First-principles data

1. Hg3Te2S (I4/mmm), at 3 GPa: r²SCAN+rVV10 electronic DOS in a window of about ±0.2 eV centered on the Fermi energy 0.444 states/eV per atom
2. Al<sub>2</sub>Ga<sub>2</sub>N<sub>3</sub>As (Cm), biaxial ε<sub>∥</sub> = +2%, (010) plane: LDA electronic DOS in a window of about ±0.2 eV centered on the Fermi energy 0.081 states/eV per atom, E<sub>strained</sub> − E<sub>unstrained</sub> 7.688 meV per atom, average of the two in-plane principal stresses (tension taken as positive) 4.758 GPa
3. SiC (P-6m2): GGA-PBE electronic DOS in a window of about ±0.2 eV centered on the Fermi energy 0.290 states/eV per atom, mean carrier speed at the Fermi energy 10.69 10⁵ m/s
4. ordered In<sub>0.5</sub>Ga<sub>0.5</sub>Bi (R3m): GGA-PBE electronic DOS in a window of about ±0.2 eV centered on the Fermi energy 0.103 states/eV per atom
5. B20 MnSi: GGA-PBEsol electronic DOS in a window of about ±0.2 eV centered on the Fermi energy 0.674 states/eV per atom, spin polarisation of the electronic states near the Fermi level -38.36 %, largest local magnetic moment (spin contribution) 0.923 Bohr magnetons [experimental value: ordered moment 0.4 μB (B20, for Mn, approximate, low-temperature helical phase)]
6. CoGe (R-3m): rev-vdW-DF2 electronic DOS in a window of about ±0.2 eV centered on the Fermi energy 0.839 states/eV per atom, mean carrier speed at the Fermi energy 3.434 10⁵ m/s, spin polarisation of the electronic states near the Fermi level -17.00 %, largest local magnetic moment (spin contribution) 0.209 Bohr magnetons
7. WNbSe<sub>3</sub>Te (P3m1), under biaxial strain of +2.25% in the (0001) plane, other dimensions fixed: LDA electronic DOS in a window of about ±0.2 eV centered on the Fermi energy 0.568 states/eV per atom
8. NiMo (P-6m2): GGA-PBE electronic DOS in a window of about ±0.2 eV centered on the Fermi energy 1.009 states/eV per atom, mean carrier speed at the Fermi energy 4.234 10⁵ m/s